DFT results

Calculations on the reaction O-H* + Sn(NMe2)4 → O-Sn(NMe2)3* + HNMe2 (first ligand exchange) on hydroxylated monoclinic HfO2(-111) surface with terminal and bridging OH densities of 2.3 and 2.3 nm⁻², respectively (1.31 nm² supercell) with r2SCAN+rVV10 yield a R(H-N) in the transition-state geometry, new bond of 1.34 Å, a R(Sn-O) in the transition-state geometry, new bond of 2.12 Å, a TS bond length of the O–H bond that is cleaved of 1.18 Å, a TS bond length of the Sn–N bond that is cleaved of 2.23 Å and a lower bound on ν‡ (imaginary mode, absolute value) of 670 cm^-1.
With harmonic transition-state theory on rev-vdW-DF2, we obtain for Al(CH3)3Cl_ads + MoO2Cl_ads → Al(CH3)2Cl_ads + MoO2(CH3)Cl_ads over Mo(110) (remark: this method missed its lab check on barriers; only an estimate, as no saddle converged; further bonds break past the saddle) a log10 of the reverse rate constant in s⁻¹ at 300 °C, per site at unit coverages of 3.2.
With HSE06 on r2SCAN+rVV10 geometries, we obtain for a 180°-twisted PtSe2 bilayer with AbC AcB stacking (P = 4 GPa along the layer normal, ABC notation starting at the bottom, uppercase for anion sites) (remark: not checked against measurements) a theoretical energy gap of 0.90 eV.
Calculations on polar orthorhombic (Pca21) Hf0.5Zr0.5O2 with Y on 6.25% of the cation sites and compensating vacancies on 1.56% of the O sites (clamped to the polar phase's (111) plane at +1% biaxial strain, in its own lowest orientation, one quasi-random Hf15Zr15Y2O63 cell) with HSE06 on r2SCAN+rVV10 geometries (remark: not checked against measurements) yield a theoretical energy gap (counting any defect levels) of 4.92 eV.
With r2SCAN+rVV10, we obtain for pseudomorphic V/Ir(111) a min(ε1, ε2) of the film vs its own bcc (110), tensile positive of -8.9 %, a major principal misfit strain vs its own bcc (110) (positive = tensile) of 11.6 % and a pseudomorphic biaxial strain against an fcc (111) layer at unchanged atomic volume (positive if stretched) of 2.3 %.
Calculations on gaseous CH2FCHF (name: 1,2-difluoroethyl radical) with ωB97X-D3(BJ) yield a lowest Hirshfeld (stockholder) charge at any one fluorine centre of -0.14 e, a most positive F net atomic charge by Hirshfeld partitioning of -0.07 e, a Hirshfeld fragment charge q(CH) of 0.09 e, a Hirshfeld fragment charge q(CH2) of 0.12 e, a minimum F atomic spin population (Hirshfeld) of 0.06 and a highest Hirshfeld atomic spin density on any F atom of 0.13.
Calculations on Mg on Si's site next to a vacancy of C in 4H-SiC (P63mc) (4H polytype, charge +1, spin 1/2, on the hexagonal site of Si and the quasi-cubic site of C, about C1 symmetry, nucleus: Si with 4 C at 1.86 to 1.89 Å, 1.86 Å from the atom with the most spin) with DD-PBE0 on HSE06 geometries (remark: the isotropic part lacks core polarization) yield a ²⁹Si Fermi contact term of 23.2 MHz and an A_dip(²⁹Si) (A∥ = A_iso + 2A_dip) of -0.22 MHz.
Calculations on the Co adatom defect in free-standing monolayer MoTe2 (2H phase) with HSE06 (remark: the same atoms are lower as another defect; such sites, shapes and spins missed their lab check) yield a total spin magnetisation (q = +1) of 2 μB, a d(Co–Te) to the nearest neighbour at q = +1 of 2.54 Å, an out-of-plane height of Co above the monolayer's outer atomic plane in the +1 charge state of 1.37 Å, a q_Bader(Co), charge state +1 of 0.43 e, a d(Co–Te) to the nearest neighbour at q = 0 of 2.53 Å and an out-of-plane height of Co above the monolayer's outer atomic plane in the 0 charge state of 1.30 Å.